Simulation summary

[r2SCAN+rVV10] Sb₂SeBr (space group R3̄m, #166): energy of formation = -0.32 eV per atom
[r2SCAN+rVV10] PuTh₂Ca₃P₆ (space group C2/m, #12): distance to the next valence band of its spin = 0.14 eV
[r2SCAN+rVV10] KNaPb2As2 (space group P3m1): band centre from the valence band top (filled shells, As 4s) = -10.38 eV, electrons per atom (filled shells, As 4p) = 3.8, band centre from the valence band top (filled shells, As 4p) = -2.27 eV
[r2SCAN+rVV10] Eu₂RbI₅ (space group P2₁/c, #14): volume = 39.2 Å³ per atom